We ran r2SCAN meta-GGA on KP4N7 in Pnma, no. 62 (at a temperature of 600 K) and found that its cubic forces at classical thermal displacements percent of harmonic is 16, its four phonon percent of heat carrying phonons scattering is 19 and its tunnelling percent of conductivity is 19.
We ran r2SCAN meta-GGA on SrCa2WN4 in Pmn2_1, no. 31 (at a temperature of 600 K) and found that its cubic forces at classical thermal displacements percent of harmonic is 21, its four phonon percent of heat carrying phonons scattering is 9 and its tunnelling percent of conductivity is 11.
When CoSnO3 in R3c (at 600 K) is calculated with r²SCAN+U, the cubic forces at classical thermal displacements percent of harmonic is 21, the four phonon percent of heat carrying phonons scattering is 9 and the tunnelling percent of conductivity is 8.
We ran r2SCAN meta-GGA on BaSeO3 in P2_1/m, no. 11 (at a temperature of 300 K) and found that its cubic forces at classical thermal displacements percent of harmonic is 17, its four phonon percent of heat carrying phonons scattering is 18 and its tunnelling percent of conductivity is 9.
When FeSeS in Pmn2_1, no. 31 (at a temperature of 600 K) is calculated with r2SCAN meta-GGA, the cubic forces at classical thermal displacements percent of harmonic is 14, the four phonon percent of heat carrying phonons scattering is 7 and the tunnelling percent of conductivity is 1.
We ran r2SCAN meta-GGA on Y4N2Te2S in C2/m, no. 12 (at a temperature of 600 K) and found that its cubic forces at classical thermal displacements percent of harmonic is 21, its four phonon percent of heat carrying phonons scattering is 10 and its tunnelling percent of conductivity is 8.
We ran r²SCAN+rVV10 on NaMgSb in P4/nmm (at 300 K) and found that its cubic forces at classical thermal displacements percent of harmonic is 21, its four phonon percent of heat carrying phonons scattering is 17 and its tunnelling percent of conductivity is 3.
We ran r²SCAN+rVV10 on AlSiS in R-3m, no. 166 (at a temperature of 600 K) and found that its cubic forces at classical thermal displacements percent of harmonic is 22, its four phonon percent of heat carrying phonons scattering is 13 and its tunnelling percent of conductivity is 1.
We ran r²SCAN+rVV10 on half-Heusler CePdBi (at a temperature of 300 K) and found that its cubic forces at classical thermal displacements percent of harmonic is 17, its four phonon percent of heat carrying phonons scattering is 12 and its tunnelling percent of conductivity is 1.
We ran r2SCAN meta-GGA on MgB4 in Pnma, no. 62 (at a temperature of 600 K) and found that its cubic forces at classical thermal displacements percent of harmonic is 18, its four phonon percent of heat carrying phonons scattering is 15 and its tunnelling percent of conductivity is 14.
We ran r2SCAN meta-GGA on BaSiO3 in C2/c, no. 15 (at a temperature of 600 K) and found that its cubic forces at classical thermal displacements percent of harmonic is 20, its four phonon percent of heat carrying phonons scattering is 11 and its tunnelling percent of conductivity is 24.
We ran r2SCAN meta-GGA on orthorhombic SrTcO3 (at a temperature of 600 K) and found that its cubic forces at classical thermal displacements percent of harmonic is 21, its four phonon percent of heat carrying phonons scattering is 18 and its tunnelling percent of conductivity is 23.
When Na2YbGeO4 in I-42m (at 300 K) is calculated with r2SCAN meta-GGA, the cubic forces at classical thermal displacements percent of harmonic is 20, the four phonon percent of heat carrying phonons scattering is 5 and the tunnelling percent of conductivity is 2.
When rosiaite-type MnSb2O6 (at a temperature of 600 K) is calculated with r²SCAN+U, the cubic forces at classical thermal displacements percent of harmonic is 18, the four phonon percent of heat carrying phonons scattering is 10 and the tunnelling percent of conductivity is 7.
When CaYAsSe in R3m, no. 160 (at a temperature of 300 K) is calculated with r²SCAN+rVV10, the cubic forces at classical thermal displacements percent of harmonic is 17, the four phonon percent of heat carrying phonons scattering is 10 and the tunnelling percent of conductivity is 1.
When In2CrS4 in Imma, no. 74 (at a temperature of 300 K) is calculated with r2SCAN meta-GGA, the cubic forces at classical thermal displacements percent of harmonic is 21, the four phonon percent of heat carrying phonons scattering is 7 and the tunnelling percent of conductivity is 5.
When Sr3Si2B6O16 in P-1, no. 2 (at a temperature of 600 K) is calculated with r2SCAN meta-GGA, the cubic forces at classical thermal displacements percent of harmonic is 17, the four phonon percent of heat carrying phonons scattering is 12 and the tunnelling percent of conductivity is 25.
When La3BeInS7 in P6_3, no. 173 (at a temperature of 600 K) is calculated with r2SCAN meta-GGA, the cubic forces at classical thermal displacements percent of harmonic is 26, the four phonon percent of heat carrying phonons scattering is 9 and the tunnelling percent of conductivity is 29.
We ran r2SCAN meta-GGA on Nb2Co2AlBi in I-42d (at 600 K) and found that its cubic forces at classical thermal displacements percent of harmonic is 16, its four phonon percent of heat carrying phonons scattering is 4 and its tunnelling percent of conductivity is 4.
We ran r2SCAN meta-GGA on Ga2GeO4F2 in Pnma, no. 62 (at a temperature of 300 K) and found that its cubic forces at classical thermal displacements percent of harmonic is 14, its four phonon percent of heat carrying phonons scattering is 4 and its tunnelling percent of conductivity is 4.
When AgNiGaF6 in P-31c, no. 163 (at a temperature of 600 K) is calculated with r²SCAN+U, the cubic forces at classical thermal displacements percent of harmonic is 28, the four phonon percent of heat carrying phonons scattering is 26 and the tunnelling percent of conductivity is 39.
When LuY7O12 in I2_12_12_1, no. 24 (at a temperature of 600 K) is calculated with r2SCAN meta-GGA, the cubic forces at classical thermal displacements percent of harmonic is 20, the four phonon percent of heat carrying phonons scattering is 4 and the tunnelling percent of conductivity is 17.
When ordered MoTe0.5Se1.5 in P-6m2, no. 187 (at a temperature of 300 K) is calculated with r²SCAN+rVV10, the cubic forces at classical thermal displacements percent of harmonic is 12, the four phonon percent of heat carrying phonons scattering is 2 and the tunnelling percent of conductivity is 0.00.
We ran r2SCAN meta-GGA on ordered Sn0.75Ge0.25 in P-4m2, no. 115 (at a temperature of 600 K) and found that its cubic forces at classical thermal displacements percent of harmonic is 23, its four phonon percent of heat carrying phonons scattering is 25 and its tunnelling percent of conductivity is 1.
We ran r2SCAN meta-GGA on MgZn2O3 in Imm2, no. 44 (at a temperature of 300 K) and found that its cubic forces at classical thermal displacements percent of harmonic is 21, its four phonon percent of heat carrying phonons scattering is 7 and its tunnelling percent of conductivity is 0.00.
We ran r2SCAN meta-GGA on BaO3 in Aea2, no. 41 (at a temperature of 300 K) and found that its cubic forces at classical thermal displacements percent of harmonic is 21, its four phonon percent of heat carrying phonons scattering is 22 and its tunnelling percent of conductivity is 11.
We ran r2SCAN meta-GGA on SrCaZnAsP in Cmc2_1, no. 36 (at a temperature of 300 K) and found that its cubic forces at classical thermal displacements percent of harmonic is 18, its four phonon percent of heat carrying phonons scattering is 8 and its tunnelling percent of conductivity is 7.
When MgGe(PO4)2 in C2/m (at 300 K) is calculated with r2SCAN meta-GGA, the cubic forces at classical thermal displacements percent of harmonic is 12, the four phonon percent of heat carrying phonons scattering is 8 and the tunnelling percent of conductivity is 4.
We ran r2SCAN meta-GGA on sulvanite Cu3VS4 in P-43m, no. 215 (at a temperature of 300 K) and found that its cubic forces at classical thermal displacements percent of harmonic is 18, its four phonon percent of heat carrying phonons scattering is 12 and its tunnelling percent of conductivity is 1.
We ran r2SCAN meta-GGA on YSc(AsO4)2 in I-4m2, no. 119 (at a temperature of 600 K) and found that its cubic forces at classical thermal displacements percent of harmonic is 20, its four phonon percent of heat carrying phonons scattering is 12 and its tunnelling percent of conductivity is 18.
We ran r²SCAN+rVV10 on MgAl2Se4 in I-42m, no. 121 (at a temperature of 300 K) and found that its cubic forces at classical thermal displacements percent of harmonic is 18, its four phonon percent of heat carrying phonons scattering is 8 and its tunnelling percent of conductivity is 1.
We ran r2SCAN meta-GGA on Mn2VS4 in P-1 (at 600 K) and found that its cubic forces at classical thermal displacements percent of harmonic is 27, its four phonon percent of heat carrying phonons scattering is 15 and its tunnelling percent of conductivity is 8.